Relaxed structures from a DFT study of Co on Ga's site at the perfect basal screw dislocation in GaN (P63mc)

They can include metastable forms and reference structures, such as a clean host or a free molecule. Learned potentials proposed many of the starting structures, and made any amorphous part.

The defect in the dipole's cell (CoGa287N288, charge -2, net moment 2.9 μB), relaxed in r2SCAN:
576
Lattice="16.6421 -15.5336 1.5917 16.5744 15.5336 -1.592 0 0 12.7345" pbc="T T T"
N 23.263 7.449 -0.687
Ga 10.365 8.082 -0.624
N 12.207 7.449 -0.473
Ga 21.434 8.088 -0.518
N 21.433 10.045 -0.497
Ga 12.208 10.671 -0.487
N 21.429 4.874 -0.404
Ga 12.22 5.499 -0.415
N 17.736 7.46 -0.407
Ga 15.898 8.092 -0.398
N 15.898 10.042 -0.402
Ga 17.738 10.68 -0.398
N 15.904 4.866 -0.311
Ga 17.743 5.508 -0.322
N 17.733 12.632 -0.325
Ga 15.893 13.268 -0.3
N 12.206 2.262 -0.181
Ga 21.397 2.916 -0.219
N 17.723 2.276 -0.13
Ga 15.894 2.916 -0.142
N 15.929 -0.317 0.14
Ga 17.761 0.33 0.118
N 21.427 -0.34 0.22
Ga 12.241 0.316 0.182
N 3.859 2.274 0.205
Ga 29.729 2.912 0.176
N 17.771 -2.903 0.327
Ga 15.933 -2.266 0.301
Ga 23.234 0.349 0.305
N 25.999 2.249 0.331
N 12.248 -2.918 0.389
Ga 21.458 -2.276 0.428
N 10.431 -0.326 0.377
Ga 10.413 -2.271 0.53
N 23.296 -2.899 0.641
Ga 7.611 2.9 0.561
N 7.614 4.852 0.613
Ga 26.047 5.48 0.608
N 10.407 -5.498 0.65
Ga 23.31 -4.849 0.661
N 27.012 -5.502 0.943
Ga 6.701 -4.855 0.934
Ga 24.201 8.079 0.877
N 6.69 -2.897 0.961
Ga 24.206 2.898 1.016
N 24.22 4.851 0.976
Ga 9.444 5.488 0.967
N 9.431 7.441 0.954
Ga 27.015 -2.263 1.062
N 20.498 7.461 1.09
Ga 13.134 8.088 1.126
N 13.137 10.036 1.111
Ga 20.505 10.678 1.111
N 28.851 -2.917 1.202
Ga 4.855 -2.273 1.172
N 27.032 -0.323 1.215
N 9.394 2.247 1.246
N 13.147 4.86 1.201
Ga 20.506 5.509 1.185
N 14.974 7.454 1.194
Ga 18.662 8.094 1.177
N 18.662 10.046 1.185
Ga 14.974 10.677 1.191
Ga 6.646 0.348 1.312
N 18.662 4.874 1.277
Ga 14.982 5.503 1.267
N 14.973 12.626 1.276
Ga 18.658 13.268 1.275
N 4.837 -0.321 1.388
Ga 28.84 0.32 1.407
N 20.447 2.27 1.413
Ga 13.136 2.912 1.401
Ga 18.639 2.922 1.446
N 32.535 -0.316 1.451
Ga 1.146 0.329 1.477
N 14.969 2.271 1.466
N 14.997 -13.261 1.716
Ga 18.679 -12.612 1.747
N 18.678 -0.318 1.74
Ga 15.002 0.323 1.714
N 13.177 -0.323 1.789
Ga 20.506 0.337 1.759
N 28.812 2.264 1.765
Ga 4.795 2.925 1.837
N 18.698 -10.661 1.908
Ga 15.012 -10.032 1.913
N 15.011 -2.908 1.908
Ga 18.693 -2.265 1.914
Ga 26.978 2.907 1.92
N 13.18 -10.673 1.975
Ga 20.535 -10.021 1.998
N 15.011 -8.08 1.989
Ga 18.696 -7.438 2.008
N 18.698 -5.489 2.001
Ga 15.01 -4.858 1.992
N 20.527 -2.907 2.022
Ga 13.172 -2.272 1.955
N 24.29 -0.319 2.045
Ga 9.445 0.317 1.96
N 6.59 2.24 2.024
N 20.535 -8.073 2.097
Ga 13.168 -7.449 2.054
N 13.174 -5.499 2.072
Ga 20.539 -4.855 2.077
N 9.466 -8.093 2.225
N 9.464 -2.908 2.164
Ga 24.246 -2.254 2.244
N 26.997 4.853 2.165
Ga 6.664 5.488 2.194
Ga 24.236 -7.449 2.305
N 24.242 -5.496 2.275
Ga 9.472 -4.86 2.254
N 7.635 -5.495 2.505
Ga 26.08 -4.856 2.521
Ga 7.64 -2.259 2.542
N 23.268 7.441 2.493
N 26.072 -2.91 2.614
N 10.389 4.85 2.599
Ga 23.275 5.481 2.576
Ga 10.365 8.083 2.56
N 12.207 7.45 2.711
Ga 21.433 8.087 2.665
N 21.435 10.043 2.686
Ga 12.208 10.671 2.697
N 3.92 -2.902 2.764
Ga 29.775 -2.269 2.82
N 7.687 -0.315 2.753
Ga 26.047 0.325 2.816
N 23.194 2.239 2.787
Ga 10.378 2.905 2.835
N 21.429 4.875 2.778
Ga 12.22 5.499 2.769
N 17.736 7.46 2.777
Ga 15.897 8.092 2.786
N 15.898 10.042 2.781
Ga 17.738 10.68 2.786
N 15.904 4.867 2.873
Ga 17.742 5.509 2.862
N 17.733 12.631 2.859
Ga 15.894 13.268 2.883
N 2.077 -0.315 3.043
N 29.783 -0.322 2.983
Ga 3.902 0.338 3.028
N 12.205 2.262 3.003
Ga 15.89 2.916 3.045
Ga 21.405 2.92 2.951
Ga 31.605 0.324 3.061
N 17.717 2.276 3.06
N 17.756 -13.258 3.316
Ga 15.922 -12.617 3.321
N 15.927 -0.317 3.326
Ga 17.757 0.33 3.306
N 21.442 -0.322 3.401
Ga 12.241 0.317 3.366
N 3.86 2.274 3.388
Ga 29.742 2.914 3.363
N 15.939 -10.667 3.491
Ga 17.773 -10.025 3.506
N 17.769 -2.902 3.514
Ga 15.931 -2.266 3.486
Ga 23.252 0.357 3.484
N 26.004 2.252 3.516
N 21.464 -10.657 3.591
Ga 12.25 -10.035 3.59
N 17.773 -8.075 3.593
Ga 15.932 -7.442 3.581
N 15.936 -5.491 3.586
Ga 17.774 -4.852 3.584
N 12.248 -2.919 3.573
Ga 21.463 -2.268 3.611
N 10.431 -0.326 3.56
N 12.242 -8.083 3.654
Ga 21.467 -7.442 3.704
N 21.47 -5.491 3.685
Ga 12.245 -4.867 3.669
Ga 10.413 -2.27 3.714
Ga 7.611 2.901 3.745
Ga 10.398 -7.455 3.802
N 10.406 -5.5 3.832
Ga 23.31 -4.847 3.845
N 23.298 -2.896 3.825
N 7.613 4.852 3.796
Ga 26.052 5.488 3.799
N 23.303 -8.092 3.875
N 27.012 -5.501 4.126
Ga 6.701 -4.852 4.118
N 6.69 -2.896 4.145
N 9.431 7.441 4.137
Ga 24.202 8.08 4.062
Ga 27.017 -2.264 4.246
Ga 24.219 2.904 4.235
N 24.224 4.857 4.162
Ga 9.444 5.489 4.15
N 20.499 7.461 4.273
Ga 13.134 8.088 4.31
N 13.137 10.035 4.294
Ga 20.505 10.678 4.295
N 28.853 -2.918 4.386
Ga 4.854 -2.272 4.356
N 27.037 -0.323 4.397
N 9.394 2.247 4.429
N 13.147 4.86 4.385
Ga 20.505 5.51 4.371
N 14.974 7.455 4.377
Ga 18.662 8.094 4.361
N 18.662 10.046 4.369
Ga 14.974 10.677 4.375
Ga 6.645 0.349 4.496
N 18.664 4.874 4.46
Ga 14.982 5.504 4.451
N 14.974 12.625 4.46
Ga 18.658 13.268 4.459
N 4.837 -0.321 4.572
N 32.537 -0.317 4.634
Ga 28.845 0.32 4.59
N 20.467 2.276 4.587
Ga 13.135 2.912 4.586
Ga 18.649 2.922 4.627
Ga 1.148 0.329 4.66
N 14.966 2.272 4.651
N 15.004 -13.261 4.899
Ga 18.68 -12.612 4.93
N 18.686 -0.314 4.923
Ga 15.001 0.323 4.9
Ga 20.515 0.343 4.946
N 28.82 2.265 4.945
N 13.177 -0.323 4.973
Ga 4.795 2.925 5.021
N 18.699 -10.661 5.091
Ga 15.015 -10.03 5.097
N 15.01 -2.908 5.093
Ga 13.171 -2.272 5.139
Ga 18.696 -2.262 5.097
Ga 9.445 0.317 5.143
Ga 26.989 2.909 5.108
N 13.183 -10.672 5.158
Ga 20.536 -10.021 5.181
N 15.011 -8.078 5.173
Ga 13.168 -7.447 5.238
Ga 18.697 -7.437 5.191
N 18.7 -5.487 5.185
Ga 15.011 -4.857 5.176
N 20.532 -2.9 5.205
N 24.292 -0.31 5.225
N 6.589 2.24 5.207
N 20.535 -8.072 5.28
N 13.174 -5.497 5.255
Ga 20.541 -4.85 5.261
N 9.464 -2.908 5.347
N 27.002 4.855 5.349
N 9.466 -8.09 5.41
Ga 9.473 -4.86 5.437
Ga 24.248 -2.248 5.428
Ga 6.664 5.488 5.378
Ga 24.236 -7.448 5.489
N 24.243 -5.495 5.459
N 7.635 -5.495 5.687
Ga 26.08 -4.855 5.705
Ga 7.641 -2.259 5.725
N 23.268 7.445 5.675
Ga 10.365 8.083 5.743
N 26.072 -2.909 5.796
N 10.389 4.85 5.783
Ga 23.277 5.486 5.768
Ga 21.433 8.089 5.85
N 3.92 -2.902 5.947
N 7.687 -0.315 5.936
N 23.21 2.252 5.949
N 12.206 7.45 5.894
N 21.435 10.044 5.87
Ga 12.209 10.67 5.881
Ga 29.776 -2.269 6.004
Ga 26.054 0.329 6
Ga 10.377 2.906 6.019
N 21.431 4.879 5.961
Ga 12.219 5.5 5.953
Ga 17.742 5.509 6.046
N 17.736 7.46 5.959
Ga 15.897 8.092 5.969
N 15.898 10.043 5.965
Ga 17.738 10.681 5.969
N 17.733 12.632 6.043
Ga 21.415 2.925 6.136
N 15.904 4.867 6.056
Ga 15.893 13.268 6.068
N 2.076 -0.315 6.228
N 29.788 -0.323 6.165
Ga 3.901 0.339 6.212
Ga 31.609 0.324 6.243
N 12.204 2.263 6.187
N 17.722 2.277 6.24
Ga 15.894 2.916 6.227
N 17.76 -13.258 6.499
Ga 15.929 -12.617 6.504
N 15.931 -0.316 6.509
Ga 12.241 0.317 6.55
Ga 17.763 0.332 6.49
Ga 29.753 2.916 6.543
N 21.452 -0.314 6.585
N 3.86 2.274 6.572
N 15.942 -10.666 6.674
Ga 17.775 -10.023 6.689
N 17.772 -2.9 6.698
Ga 15.933 -2.265 6.669
N 10.431 -0.326 6.744
Ga 23.264 0.366 6.679
N 26.012 2.252 6.685
N 21.464 -10.658 6.774
Ga 12.254 -10.032 6.775
N 12.244 -8.08 6.837
N 17.774 -8.073 6.776
Ga 15.933 -7.44 6.764
N 15.937 -5.49 6.77
Ga 17.776 -4.85 6.768
N 12.248 -2.918 6.757
Ga 21.468 -2.261 6.796
Ga 21.467 -7.44 6.887
N 21.471 -5.488 6.869
Ga 12.245 -4.866 6.853
Ga 10.413 -2.27 6.898
Ga 7.61 2.901 6.929
Ga 10.399 -7.452 6.989
N 10.407 -5.498 7.015
Ga 23.311 -4.844 7.029
N 23.301 -2.894 7.008
N 7.613 4.852 6.98
Ga 26.052 5.488 6.987
N 23.302 -8.092 7.058
Ga 24.202 8.084 7.246
N 27.013 -5.501 7.309
Ga 6.701 -4.851 7.302
N 6.69 -2.895 7.328
N 24.227 4.86 7.342
Ga 9.444 5.489 7.334
N 9.431 7.441 7.321
Ga 27.019 -2.265 7.429
Ga 24.225 2.902 7.439
Ga 4.854 -2.272 7.539
N 20.497 7.464 7.455
Ga 13.134 8.087 7.493
Ga 18.662 8.095 7.544
N 13.137 10.035 7.478
Ga 20.504 10.678 7.478
N 28.855 -2.919 7.569
N 27.046 -0.329 7.574
N 9.393 2.247 7.613
N 13.147 4.86 7.568
N 18.663 4.876 7.642
Ga 14.983 5.504 7.634
Ga 20.505 5.512 7.557
N 14.974 7.454 7.561
N 18.662 10.047 7.552
Ga 14.973 10.677 7.559
N 14.972 12.626 7.644
Ga 18.657 13.268 7.643
Ga 6.645 0.349 7.68
N 4.837 -0.321 7.755
N 32.535 -0.317 7.82
Ga 1.147 0.329 7.845
Ga 28.85 0.321 7.772
N 14.968 2.272 7.833
N 20.468 2.283 7.766
Ga 13.136 2.912 7.769
Ga 18.653 2.924 7.809
N 15.013 -13.262 8.08
Ga 18.679 -12.612 8.115
N 18.694 -0.311 8.106
Ga 15.002 0.324 8.082
Ga 20.526 0.351 8.133
N 28.839 2.264 8.116
N 13.177 -0.322 8.156
Ga 4.795 2.925 8.205
N 13.187 -10.669 8.341
N 18.699 -10.661 8.275
Ga 15.017 -10.029 8.28
N 15.011 -2.907 8.276
Ga 13.172 -2.272 8.322
Ga 18.7 -2.259 8.281
Ga 9.445 0.317 8.327
Ga 27.005 2.904 8.282
Ga 20.535 -10.021 8.365
N 15.013 -8.077 8.356
Ga 13.17 -7.446 8.422
Ga 18.697 -7.436 8.375
N 13.175 -5.497 8.439
N 18.701 -5.486 8.368
Ga 15.011 -4.857 8.36
Ga 20.543 -4.847 8.445
N 20.536 -2.896 8.389
N 24.302 -0.313 8.406
N 6.589 2.24 8.391
N 20.535 -8.073 8.463
N 9.464 -2.907 8.53
N 27.006 4.856 8.531
N 9.467 -8.087 8.593
N 24.243 -5.496 8.641
Ga 9.473 -4.858 8.621
Ga 24.25 -2.243 8.613
Ga 6.664 5.487 8.561
Ga 24.236 -7.449 8.672
N 7.636 -5.491 8.87
Ga 26.08 -4.855 8.888
Ga 7.64 -2.259 8.909
N 23.265 7.456 8.852
Ga 10.365 8.082 8.927
N 26.074 -2.91 8.98
N 10.389 4.85 8.966
Ga 23.283 5.488 8.959
Ga 21.433 8.09 9.032
N 3.92 -2.902 9.13
N 7.687 -0.315 9.12
N 23.208 2.245 9.084
N 21.428 4.884 9.143
Ga 12.22 5.499 9.136
N 12.207 7.45 9.078
N 17.736 7.46 9.143
N 15.898 10.043 9.149
N 21.433 10.046 9.054
Ga 12.208 10.67 9.064
Ga 29.774 -2.268 9.189
Ga 26.071 0.338 9.175
Ga 10.377 2.905 9.203
N 15.905 4.867 9.239
Ga 17.743 5.509 9.229
Ga 15.898 8.092 9.153
Ga 17.738 10.681 9.153
N 17.732 12.632 9.226
Ga 21.436 2.931 9.316
Ga 15.893 13.268 9.251
N 2.076 -0.315 9.412
N 29.781 -0.322 9.353
Ga 3.901 0.338 9.396
Ga 31.603 0.324 9.43
N 12.205 2.262 9.37
N 17.723 2.277 9.421
Ga 15.895 2.917 9.41
N 17.758 -13.258 9.685
Ga 15.925 -12.618 9.691
N 15.931 -0.316 9.691
Ga 12.241 0.317 9.733
Ga 17.763 0.332 9.671
Ga 29.737 2.91 9.734
N 21.469 -0.307 9.77
N 26.05 2.222 9.812
N 3.859 2.274 9.756
N 15.941 -10.667 9.859
Ga 17.775 -10.024 9.873
Ga 15.933 -7.441 9.949
N 12.248 -2.917 9.94
N 17.771 -2.901 9.879
Ga 15.933 -2.265 9.852
N 10.431 -0.326 9.928
Ga 23.285 0.406 9.855
N 21.463 -10.658 9.958
Ga 12.253 -10.033 9.959
N 12.246 -8.08 10.02
N 17.774 -8.074 9.959
N 15.937 -5.491 9.953
Ga 12.245 -4.866 10.037
Ga 17.775 -4.85 9.951
Ga 21.474 -2.254 9.979
Ga 21.467 -7.442 10.07
N 21.472 -5.492 10.05
Ga 10.413 -2.271 10.082
Ga 7.61 2.9 10.112
N 23.303 -8.093 10.242
Ga 10.401 -7.452 10.172
N 10.408 -5.496 10.198
Ga 23.311 -4.846 10.211
N 23.302 -2.897 10.191
N 7.613 4.851 10.164
Ga 26.032 5.484 10.167
Ga 24.202 8.072 10.43
N 27.012 -5.502 10.493
Ga 6.702 -4.854 10.487
N 6.69 -2.896 10.512
N 24.223 4.902 10.52
Ga 9.444 5.488 10.518
N 9.431 7.441 10.505
Ga 27.015 -2.266 10.616
Co 24.222 2.879 10.624
N 20.499 7.462 10.64
Ga 4.854 -2.273 10.723
Ga 20.508 5.508 10.739
N 14.974 7.454 10.745
Ga 13.134 8.087 10.677
Ga 18.663 8.094 10.728
N 13.136 10.035 10.662
N 18.662 10.046 10.736
Ga 14.973 10.677 10.742
Ga 20.504 10.678 10.662
N 28.852 -2.92 10.754
N 27.034 -0.332 10.773
N 9.394 2.247 10.797
N 13.147 4.86 10.752
N 18.663 4.875 10.827
Ga 14.983 5.503 10.818
N 14.972 12.626 10.827
Ga 18.657 13.268 10.826
N 4.837 -0.321 10.939
Ga 6.645 0.348 10.864
N 20.471 2.277 10.945
N 32.534 -0.317 11.004
Ga 1.146 0.329 11.029
Ga 28.835 0.324 10.96
N 14.968 2.272 11.016
Ga 13.136 2.912 10.952
Ga 18.655 2.922 10.989
N 15.003 -13.262 11.268
Ga 18.679 -12.612 11.299
N 13.178 -0.323 11.34
N 18.689 -0.314 11.287
Ga 15.002 0.323 11.265
Ga 20.522 0.344 11.308
N 28.801 2.267 11.313
Ga 4.795 2.924 11.388
Ga 26.937 2.9 11.434
N 13.184 -10.674 11.526
N 18.698 -10.661 11.459
Ga 15.014 -10.031 11.465
Ga 20.535 -10.022 11.549
N 15.012 -8.079 11.54
Ga 15.011 -4.858 11.543
N 15.011 -2.908 11.459
Ga 13.172 -2.272 11.505
Ga 18.698 -2.263 11.462
Ga 9.445 0.317 11.511
N 20.535 -8.073 11.647
Ga 13.168 -7.449 11.607
Ga 18.696 -7.438 11.559
N 13.174 -5.498 11.623
N 18.699 -5.489 11.551
Ga 20.541 -4.853 11.624
N 20.532 -2.905 11.564
N 24.29 -0.319 11.602
N 6.589 2.24 11.575
N 9.464 -2.909 11.715
N 26.996 4.846 11.712
Ga 6.664 5.487 11.745
N 9.473 -8.081 11.774
N 24.242 -5.497 11.825
Ga 9.472 -4.863 11.805
Ga 24.246 -2.252 11.795
Ga 24.236 -7.45 11.855
N 7.635 -5.496 12.055
Ga 26.079 -4.857 12.073
Ga 7.64 -2.26 12.093
N 10.389 4.85 12.15
Ga 23.283 5.474 12.108
N 26.07 -2.913 12.167
N 3.92 -2.902 12.314
N 7.687 -0.316 12.304
Ga 29.773 -2.268 12.371
Ga 26.037 0.328 12.365
N 23.141 2.19 12.383
Ga 10.378 2.905 12.386
N 29.781 -0.321 12.535
N 2.076 -0.315 12.595
Ga 3.901 0.338 12.579
Ga 31.602 0.325 12.612
N 17.756 -13.258 12.868
Ga 15.922 -12.618 12.875
N 15.94 -10.668 13.043
N 21.463 -10.658 13.142
Ga 12.244 -10.041 13.14
Ga 17.773 -10.025 13.057
N 17.773 -8.075 13.143
Ga 15.932 -7.442 13.132
N 15.936 -5.492 13.137
Ga 17.775 -4.852 13.134
N 12.243 -8.085 13.205
N 21.469 -5.491 13.235
Ga 12.245 -4.866 13.22
Ga 21.466 -7.442 13.254
N 23.302 -8.092 13.426
Ga 10.399 -7.454 13.353
